crystal  space group  case  method  remark  result
Mn3Cr5Co4Ge4  P-43m, cubic  -  PBEsol  doubtful  V/N 11.6 Å³ per atom
Rb2SrSn2Se4  C2/m  -  PBEsol  without LO-TO splitting  top zone-centre optical mode 201 cm⁻¹
MnAl  Pm-3m, cubic  (110) slab, d_slab = 14.4 Å  r2SCAN  -  work function Φ 4.42 eV
titanite-type CaGe2O5  C2/c, monoclinic  bismuth incorporated on the germanium sublattice (4-fold site), substituted fraction x = 1/8  r2SCAN  -  unit-cell edge length a 6.653 angstrom; cell length b 8.929 angstrom; cell parameter along the c axis 7.032 angstrom; average bond length at the dopant site (4 nearest neighbors) 2.060 angstrom; per-atom volume change ΔV/V_0 4.898 %
Mg2Y3Au3Zn  Cm, monoclinic  neutral yttrium antisite on the magnesium site, supercell size: 27 atoms, reference: pure elements  PBEsol  doubtful: it relaxed to a cell whose proportions differ from the given one's by over 8%  formation energy 0.45 eV
BaSrRhGe  R3m, rhombohedral  (11-20) slab, d_slab = 6.5 Å  r2SCAN  -  work function Φ 2.49 eV
TaWN  P31m, trigonal  (10-10) slab, d_slab = 4.5 Å  HSE06  -  work function Φ 3.90 eV
CuCo2As2O8  P-1, triclinic  (001) slab, d_slab = 12.4 Å  HISS  -  IP 8.99 eV
SbN2F5  Immm, orthorhombic  arsenic incorporated on the nitrogen sublattice, substituted fraction x = 1/8  rVV10  -  substitutional energy 2.63 eV
Co2Pt4Ni3  C2/m, monoclinic  -  PBEsol  -  V/N 12.7 Å³ per atom
GeSi12C3  P1, triclinic  -  BEEF-vdW  -  N(E) within ~0.4 eV of E_F 0.111 states/eV per atom
1T-HfSe2  -  molybdenum incorporated on the hafnium sublattice, substituted fraction x = 1/9  PBEsol  doubtful: it includes the strain energy of another functional's geometry  substitutional energy 3.70 eV